Compound & Space group & System & Functional & Remark & Result \\
\hline
NbAs & No. 109 & freestanding 1.77 nm thick membrane with (001) surface orientation, made, 12-atomic-layer asymmetric slab, ordered H adsorption on the Nb-terminated top side at 8.3 × 10¹⁴ atoms/cm², 300 K, conduction along the low-conductance in-plane <100> axis & PBEsol + non-self-consistent spin-orbit coupling on rescaled r²SCAN geometries & not checked against measurements; functionals differ widely on its moments & ballistic electrical conductance per unit width with a rigid -0.2 eV shift of the Fermi level 7.75 G₀/nm; ballistic electrical conductance per unit width with a rigid -0.1 eV shift of the Fermi level 7.64 G₀/nm; ballistic electrical conductance per unit width with a rigid +0.1 eV shift of the Fermi level 4.49 G₀/nm; ballistic electrical conductance per unit width with a rigid +0.2 eV shift of the Fermi level 3.20 G₀/nm \\
gaseous SbH2 & - & - & ωB97M-V//PBE0-D3(BJ) & - & multiplicity of the most stable spin state 2 \\
amorphous 2:1:1 indium-gallium-zinc oxide & - & O atom (of a hydroxyl; neighbours Ga at 1.89 Å (which has 4 O), Zn at 2.04 Å (5 O); H at 1.005 Å; 1.0 Å from the defect) at interstitial H (charge +1; as a hydroxyl; nearest metals Zn at 2.3 Å, Ga at 2.4 Å, Zn at 2.9 Å, Zn at 3.0 Å and In at 3.0 Å), convolved with a 1 eV broadening function, energies calibrated on the observed peak of ZnO & r²SCAN with half a core hole & not checked against measurements; a learned potential made the glass; the structure isn't a minimum in HSE06 & absolute height of the 1st of 2 peaks in the oxygen K-edge absorption spectrum 0.80 Mb; σ$_{peak}$ (O K-edge, 2nd of 2 peaks) 1.28 Mb \\
H$_{2}$ on Mo(110) precovered with 2.3 ethylbenzene molecules per nm² & - & 1.75 nm² cell, PhEt: ethylbenzene & RPBE//rev-vdW-DF2 & the same calculation in rev-vdW-DF2 missed its lab check on clean surfaces; it may split as it lands & adsorbate binding energy (negative = attractive) -0.20 eV \\
gas-phase dissociative ionization e⁻ + SiH2(NMe2) → SiH(NMe2)⁺ + H + 2 e⁻ & - & - & B2GP-PLYP-D3(BJ)//ωB97X-D3(BJ) & not checked against measurements & 0 K thermochemical threshold energy 10.06 eV \\
Ni$_{2}$Si & No. 62 & paired Ni and Si vacancies & r2SCAN & this method missed its lab check on diffusion in compounds & E$_{f}$,eff (300 °C, stoichiometric composition) 1.77 eV \\
Co(iPr-dad) adsorbed on Al/Co-terminated CoAl(110) & - & iPr-dad: 1,4-diisopropyl-1,4-diazabutadiene & RPBE//rev-vdW-DF2 & the same calculation in rev-vdW-DF2 missed its lab check & formation energy ΔE$_{f}$ with respect to solid cobalt and gaseous CH$_{4}$, NH$_{3}$ and H$_{2}$ 9.93 eV \\
H/Si(001)-(2×1) & - & reaction Si2H6(g) + H* → SiH3* + SiH4(g) (exchange with a surface group; the two bonds swap partners) at a surface Ge atom next to Ge, lateral cell area of 2.36 nm² & HSE06-D3(BJ)//r²SCAN+rVV10 & not checked against measurements & adsorption energy of the reactant before it reacts (negative values mean binding) -0.52 eV; energy of reaction between isolated reactants and isolated products -0.50 eV; ΔE$_{rxn}$ from the separated reactants to the adsorbed products, prior to desorption -0.81 eV; energy of desorption of the gaseous product 0.31 eV \\
antipolar orthorhombic Hf$_{0.5}$Zr$_{0.5}$O$_{2}$ (space group Pbca) in which gadolinium substitutes for 6.25% of the cations and fluorine for 3.12% of the anions & - & relaxed lattice parameters and positions (zero stress), one Hf$_{15}$Zr$_{15}$Gd$_{2}$O$_{62}$F$_{2}$ SQS, no configurational averaging & HSE06 on r²SCAN+rVV10 geometries & not checked against measurements; 4f levels left out & computed VBM–CBM gap (counting any defect levels) 5.65 eV \\
CoSi & P213 & Ga on Co's site & r2SCAN & not checked against measurements; may not be converged with the cell's size & formation energy relative to the most stable Ga site in the extreme Co-rich limit, where a native defect has zero formation energy 3.87 eV; formation energy relative to the most stable Ga site in the extreme Si-rich limit, where a native defect has zero formation energy 0.51 eV; E$_{f}$ − E$_{f}$,min for Ga sites at mid-range chemical potentials 2.19 eV \\
amorphous 1:4:1 indium-gallium-zinc oxide & - & Ga atom (bonded to 4 O; 2.42 Å from the defect) at an O vacancy holding two H (charge +2; as one H on metal and a hydroxyl; the missing O was bonded to 1 In and 2 Ga; nearest metals Ga at 1.6 Å, Ga at 2.0 Å, In at 2.6 Å, Ga at 3.2 Å and Ga at 3.3 Å) & HSE06 on r²SCAN geometries & such values missed their lab check; a learned potential made the glass & ⁷¹Ga NMR quadrupolar coupling parameter C_Q 12.0 MHz \\
reaction acac* → CH3C(O)CHC(CH2)O* + H* on Si-terminated IrSi(011) (axes b < a < c) & - & acac: acetylacetonate & optB88-vdW//rev-vdW-DF2 & the same calculation in rev-vdW-DF2 missed its lab check & activation energy from the adsorbed reactant 0.34 eV \\
amorphous Ga-Zn oxide (Ga:Zn = 1:2) & - & O atom (bonded to 3 Zn; to 4 Zn without the defect; 2.88 Å from the defect) at interstitial H (charge +1; as a hydroxyl; nearest metals Zn at 2.3 Å, Zn at 2.4 Å, Ga at 2.5 Å, Zn at 2.5 Å and Zn at 2.6 Å) & HSE06 on r²SCAN geometries & such values missed their lab check; a learned potential made the glass & ¹⁷O C_Q 4.14 MHz \\
gaseous WCp(NO)⁺ & - & cation of: (cyclopentadienyl)(nitrosyl)tungsten & ωB97M-V//ωB97X-D3(BJ) & spin-contaminated & GS spin multiplicity 2 \\
amorphous TiO2 with 4.1 OH per nm² & - & reaction MoCl5 → MoCl4* + Cl* at a full inhibitor layer of ethanol (bound by EtOH + OH* → C2H5O* + H2O; 4.1 per nm²), less one molecule per cell,, 1.46 nm² cell, gas at 10 Pa & transition-state theory on HSE06-D3(BJ)//r²SCAN+rVV10 & not checked against measurements; from a constrained structure, not a true saddle; one patch of a glass that a learned potential made; the constraint may raise the top; the product can fall back, so it assumes a further step that takes 1 s; with estimated vibrations & log10 of the net rate per site in s⁻¹ at 250 °C, for this reaction in the absence of competing ones 4.1; log10 of the net rate per site in s⁻¹ at 400 °C, for this reaction in the absence of competing ones 2.1; log10 of the net rate per site in s⁻¹ at 550 °C, for this reaction in the absence of competing ones -0.8 \\
the reaction MoOCl4* + H* → MoOCl3* + HCl* on Si-terminated hexagonal MoSi2(10-11) & - & - & optB88-vdW//rev-vdW-DF2 & this method puts whole depositions too far uphill & Δ$_{r}$E for separately adsorbed species 0.64 eV \\
self-trapped holes (peroxide, charge state +2) in amorphous In-Zn-O (In:Zn = 1:1) & - & on atoms within a few Å of an O site at the top of the valence band, originally bonded to Zn at 2.00 Å, In at 2.09 Å, Zn at 2.09 Å, In at 2.17 Å & HISS & a learned potential made the glass; not checked against measurements, and a related check on crystals missed; one site in one model & E$_{CBM}$ - E(0/+2) 1.29 eV; E(0/+2) - E$_{VBM}$ 1.46 eV \\
Cr on W's site beside an adatom of H in free-standing monolayer 2H-WS2 & - & - & rev-vdW-DF2 & a lower bound, as the guest's own compounds aren't counted; not checked against measurements & W-rich neutral formation energy relative to bcc Cr for Cr and gas-phase H$_{2}$ for H 1.72 eV; S-rich neutral formation energy relative to bcc Cr for Cr and gas-phase H$_{2}$ for H -0.77 eV \\
Al(CH$_{3}$)$_{3}$Cl* → Al(CH$_{3}$)$_{2}$Cl* + CH$_{3}$* on W(110) & - & - & rev-vdW-DF2 & this method missed its lab check; a bond is so stretched that an adsorbate may be little more than its pieces; the barrier may be far too high, as the path may not begin at the reactant's lowest pose; the path may not begin at the reactant's pose & activation energy from the adsorbed reactant 1.53 eV \\
isolated neutral K–Ba atom pair & - & lowest electronic state found, interaction energy divided by the bare nuclear Coulomb repulsion & scalar-relativistic r²SCAN & not checked against measurements & ratio of the interatomic potential to the unscreened nuclear Coulomb repulsion at 2 Å 0.00101; ratio of the interatomic potential to the unscreened nuclear Coulomb repulsion at 2.2 Å 0.000618; ratio of the interatomic potential to the unscreened nuclear Coulomb repulsion at 2.4 Å 0.000383; ratio of the interatomic potential to the unscreened nuclear Coulomb repulsion at 2.6 Å 0.000244; ratio of the interatomic potential to the unscreened nuclear Coulomb repulsion at 2.8 Å 0.000155; ratio of the interatomic potential to the unscreened nuclear Coulomb repulsion at 3 Å 9.27e-05 \\
Co & No. 194 & brittle cleavage on a (0001) plane containing an interstitial hydrogen layer, H sheet density 19.12 nm⁻² (1 per primitive in-plane cell), no net charge, cleaved between atomic layers 1.98 Å apart, then relaxed with H on the surface & PBEsol & - & q$_{Bader}$(H) -0.22 e; minimum H-Co distance 1.692 angstrom; height of hydrogen relative to the outermost substrate atom 0.92 angstrom; H site moment, m(H) 0.02 μ_B \\
pristine (001) facet of monoclinic-phase HfO$_{2}$ & - & ordered monolayer of the phosphonic acid C12H27O3P (R-PO(OH)2 → RPO3H* + H*, R = dodecyl, H* on a surface anion), molecular coverage 3.79 nm⁻², 1 per periodic cell & rev-vdW-DF2 & this kind of calculation missed its lab check; such tilts were far too large; includes a rearrangement of the surface & chain tilt with respect to the substrate normal 49 ° \\
amorphous 3:1:1 indium-gallium-zinc oxide & - & Zn atom (bonded to 4 O; 2.78 Å from the defect) (the lower in shift of 2 such) at an O vacancy holding two H (charge 0; as two H on metals; the missing O was bonded to 1 In and 3 Zn; nearest metals Zn at 1.9 Å, Zn at 2.1 Å, In at 2.1 Å, Zn at 2.8 Å and Zn at 3.3 Å) & r2SCAN & not checked against measurements; a learned potential made the glass; with the core hole its sign may differ & initial-state ΔBE(Zn 1s) vs. the Zn mean in the defect-free film 0.01 eV; initial-state Zn 1s core-level shift (CLS) from the same atom's binding energy in the pristine structure 0.03 eV \\
amorphous InZnO_x (In/Zn = 5/1) & - & H atom (of a hydroxyl; nearest O at 0.965 and 2.66 Å; its O has Zn at 2.04 Å (which has 4 O), In at 2.20 Å (6 O), Zn at 2.25 Å (4 O)) at interstitial H (charge +1; as a hydroxyl; nearest metals Zn at 2.6 Å, In at 2.7 Å, Zn at 2.8 Å, In at 2.9 Å and In at 3.2 Å) & LAK on r²SCAN geometries & such values missed their lab check, which had only other elements; a learned potential made the glass & ²H quadrupole coupling constant C_Q 0.309 MHz; electric field gradient asymmetry parameter 0.04 \\